First-principles data

Fe₅Hf (F-43m), (001) in-plane biaxial strain of -2% by WC → D(E) averaged from about 0.2 eV below to about 0.2 eV above E_F 1.021 states/eV per atom, degree of spin polarisation around E_F -26.47 %, maximum spin magnetic moment on a single atom 2.696 μB